Computed values

Within r2SCAN+rVV10, monoclinic InGa3S5 (space group C2, No. 5) is found to have a magnetization M of 0.00 μ_B/atom.
orthorhombic V3O5 (space group Cmcm, No. 63) was studied in r2SCAN+rVV10, where its magnetization M equals 0.62 μ_B/atom.
Within r2SCAN+rVV10, SnSe (space group Cmcm) is found to have a magnetization M of 0.00 μ_B/atom.
Within r2SCAN, Pd3Hg2Se (space group Cmcm) is found to have a magnetization M of 0.00 μ_B/atom.
Be3Ga2Si6O18 (space group P6/mcc) was studied in PBEsol, where its magnetization M equals 0.00 μ_B/atom.
tetragonal Lu5Ag2Sb (space group I4/mcm, No. 140) was studied in r2SCAN+rVV10, where its magnetization M equals 0.00 μ_B/atom.
Li2Au3 (space group P4/m) was studied in LDA, where its magnetization M equals 0.00 μ_B/atom.
hexagonal BN (space group P-62c, No. 190) was studied in r2SCAN+rVV10, where its magnetization M equals 0.00 μ_B/atom.
Within HSEsol, triclinic Mg8Mo16O55Te (space group P1, No. 1) is found to have a magnetization M of 0.00 μ_B/atom.
Within r2SCAN+rVV10, Na2Ca3Co8Ge8 (space group I4/mmm) is found to have a magnetization M of 0.00 μ_B/atom.
Within r2SCAN, IrPd20AgGe8Te6 (space group Cm) is found to have a magnetization M of 0.00 μ_B/atom.
triclinic Pa2GeO6 (space group P-1, No. 2) was studied in r2SCAN+rVV10, where its magnetization M equals 0.00 μ_B/atom.